1. amorphous In-Ga-Zn oxide (In:Ga:Zn = 10:1:1), O atom (bonded to 3 In and 1 Zn; 3.12 Å from the defect) at an O vacancy (charge 0; the missing O was bonded to 3 In; nearest metals In at 2.0 Å, In at 2.1 Å, In at 2.3 Å, In at 2.9 Å and Zn at 3.2 Å): HSE06 on r2SCAN geometries (remark: such values missed their lab check; a learned potential made the glass; it may ionize in a larger cell) quadrupole coupling C_Q of ¹⁷O -2.01 MHz
2. bare Mo(110) surface, tetrakis(dimethylamido)molybdenum adsorbed on a full inhibitor layer of (dimethylamino)trimethylsilane (bound by SiMe3(NMe2) → SiC5H14N* + ½ H2; 2.0 per nm²), surface cell area 1.54 nm², p = 10 Pa: transition-state theory on r2SCAN+rVV10 (remark: not checked against measurements; with estimated vibrations) log10 of the equilibrium fractional coverage by the intact molecule, ignoring reactions (250 °C) -9.6
3. W(110) with a (2×1) overlayer of 0.5 ML O in threefold hollow sites, reaction Hf(NEtMe)4 → C12H31HfN4* + H* (by C-H scission, on the surface's metal atoms; Hf(NEtMe)4 = tetrakis(ethylmethylamido)hafnium), surface cell area 1.13 nm², p = 10 Pa: transition-state theory on rev-vdW-DF2//r2SCAN+rVV10 (remark: this method missed its lab check on sticking probabilities; assumes that the H is carried off; crowded by its periodic images; with estimated vibrations) log10 of the net rate per site in s⁻¹, ignoring competing reactions (150 °C) 4.1, log10 of the net rate per site in s⁻¹, ignoring competing reactions (250 °C) 4.1, log10 of the net rate per site in s⁻¹, ignoring competing reactions (350 °C) 4.0, log10 of the net rate per site in s⁻¹, ignoring competing reactions (450 °C) 3.9
4. OH-covered monoclinic HfO₂(1̄11) (2.3 terminal OH nm⁻², 2.3 bridging OH nm⁻²), band of the twist of CH2 bonded to C and S (mixed with the rock of CH3 bonded to C; wag of CH2 bonded to C and S; one mode per cell) at the reacting site after the step OH* + EtSH → SEt* + H2O, cell covering 1.3 square nanometres: r2SCAN+rVV10 (remark: not checked against measurements; the product may have lower forms) infrared intensity (per cell, field normal to the surface) 1.0 km/mol
5. the aqueous half-reaction [SnCl4(H2O)2] + 2 e⁻ ⇌ [SnCl4]²⁻ + 2 H2O: ωB97M-V/SMD//B3LYP-D4 with 12 explicit outer waters (remark: the method's mean absolute error on like measurements is 0.19 V; a species may have a lower form) standard reduction potential vs SHE -0.01 V
6. amorphous multicomponent oxide with In, Ga and Zn cations in a mole ratio of 3:1:1, In atom (bonded to 6 O; 3.59 Å from the defect) at interstitial H (charge -1; as a hydroxyl; nearest metals Ga at 2.4 Å, Zn at 2.7 Å, Ga at 2.8 Å, Zn at 2.8 Å and Zn at 3.0 Å): r2SCAN (remark: not checked against measurements; a learned potential made the glass; it may ionize in a larger cell; metals trap two of the electrons, and in HSE06 such forms are almost never as stable as charge +1; includes a lasting rearrangement of the glass; without the cell's charged background, about 0.2 eV higher per unit of positive charge; with the core hole its sign may differ) initial-state In 1s binding-energy shift (relative to its element's mean in the defect-free film) 0.61 eV, initial-state In 1s binding-energy shift (relative to the same atom without the defect) 0.01 eV
7. loss of one I atom from adsorbed SiIOCH₃ to the surface, forming SiOCH₃* and I*, on Si-terminated NbSi₂(101̄2): rev-vdW-DF2 (remark: this method missed its lab check; the surface itself rearranges) activation barrier from the adsorbed reactant 0.13 eV
8. antiparallel bilayer of CdI2-type CaCl2 on InSe in AbbA CbA stacking, stacking sequence read from the bottom up, capital letters denote anions, lattice-matched by strain: rev-vdW-DF2 with spin-orbit coupling (remark: not checked against measurements) valence band maximum relative to the vacuum above (at 0.19 of the way from Γ to K) -5.969 eV, share of the valence band maximum on layer 1 from the bottom 96 %, share of the valence band maximum on layer 2 from the bottom 4 %, conduction band minimum relative to the vacuum above (at Γ) -4.541 eV, share of the conduction band minimum on layer 1 from the bottom 97 %, share of the conduction band minimum on layer 2 from the bottom 3 %
9. amorphous multicomponent oxide with In, Ga and Zn cations in a mole ratio of 2:1:1, Zn atom (bonded to 4 O; 3.44 Å from the defect) at an O vacancy holding one H (charge -1; as H on metal; the missing O was bonded to 1 Ga and 2 Zn; nearest metals Zn at 1.6 Å, Ga at 1.6 Å, Zn at 2.2 Å, Zn at 2.6 Å and In at 3.3 Å): HSE06 on r2SCAN geometries (remark: such values missed their lab check; a learned potential made the glass; the structure isn't a minimum in HSE06; it may ionize in a larger cell; metals trap two of the electrons, and in HSE06 such forms are almost never as stable as charge +1) quadrupole coupling C_Q of ⁶⁷Zn -10.9 MHz
10. surface reaction AlH(CH₃)₂I* + TiI₃* ⟶ Al(CH₃)₂I* + TiHI₃* on the Al-terminated Al₃Ti(110) slab: harmonic transition-state theory on RPBE//rev-vdW-DF2 (remark: an adsorbate has partly split; the saddle is only one stage's, and another may be higher; the barrier may be far too high, as the path may not begin at the reactant's lowest pose; DFT didn't follow the whole path) log10 of the backward rate constant in s⁻¹ (300 °C, per site at unit coverages) 7.1
11. gas-phase abstraction reaction of SnCl₂ with SiH₃ to give SnCl and SiH₃Cl: transition-state theory with Eckart tunneling on ωB97M-V//ωB97X-D3(BJ) (remark: overstated, as the saddle lies below the reactants) log10 of the rate constant in cm³ molecule⁻¹ s⁻¹ (100 °C, high-pressure limit) -9.5, log10 of the rate constant in cm³ molecule⁻¹ s⁻¹ (200 °C, high-pressure limit) -10.0, log10 of the rate constant in cm³ molecule⁻¹ s⁻¹ (300 °C, high-pressure limit) -10.5, log10 of the rate constant in cm³ molecule⁻¹ s⁻¹ (400 °C, high-pressure limit) -10.9
12. polar o-ZrO₂ with 3.12% of the cations replaced by Ba and 1.56% of the O sites left vacant as compensation, (111) layer strained biaxially by -2%, random alloy modelled by a single Zr₃₁BaO₆₃ SQS, no domain walls, long axis as 1 and polarization direction as 3, fluorite taken as the nonpolar reference: LDA (remark: not checked against measurements) piezoelectric constant e33 -2.72 C/m², piezoelectric constant e31 -1.06 C/m², piezoelectric constant e32 -2.27 C/m², piezoelectric constant e15 -0.11 C/m², piezoelectric constant e24 0.70 C/m²